Computed values

The niobium-fluorine pair (Nb_Zr–F_O) in monoclinic zirconia (space group P2₁/c, #14) (charge 0, spin 1, on the O site with 3 Zr at a mean 2.09 Å, about C1 symmetry, nucleus: O with 3 Zr at 2.13 to 2.23 Å and 1 Nb at 2.20 Å, 2.2 Å from the atom with the most spin) was studied in r²SCAN on HSE06 geometries, where its ¹⁷O quadrupole coupling constant equals -0.66 MHz and its Voronoi atomic spin population ρ equals 0.065 electrons. Ti on Hf's site next to interstitial Li in monoclinic HfO2 (space group P21/c) (charge -1, spin 1, about C1 symmetry, nucleus: O with 2 Hf at 2.00 to 2.08 Å, 1 Li at 2.07 Å and 1 Ti at 2.19 Å, 2.19 Å from the atom with the most spin) was studied in r²SCAN on HSE06 geometries, where its ¹⁷O quadrupole coupling constant equals -0.72 MHz and its Voronoi atomic spin population ρ equals 0.032 electrons. Within r²SCAN on HSE06 geometries, Zn on Al's site next to interstitial Cu in alpha-Al2O3 (space group R-3c) (charge +1, spin 1/2, about C1 symmetry, nucleus: O with 4 Al at 1.93 to 2.08 Å and 1 Cu at 1.96 Å, 1.96 Å from the atom with the most spin) is found to have a ¹⁷O quadrupole coupling constant of 2.35 MHz and a Voronoi atomic spin population ρ of 0.090 electrons. Within r²SCAN on HSE06 geometries, substitutional scandium on the hafnium site in HZO (space group Pc, #7) (polar orthorhombic phase, Hf and Zr in alternate (001) planes, charge 0, spin 1/2, about C1 symmetry, nucleus: O with 2 Hf at 2.03 to 2.22 Å and 1 Zr at 2.16 Å, 2.58 Å from the atom with the most spin) (remark: a lower, rearranged state exists) is found to have a ¹⁷O quadrupole coupling constant of 1.91 MHz and a Voronoi atomic spin population ρ of 0.110 electrons.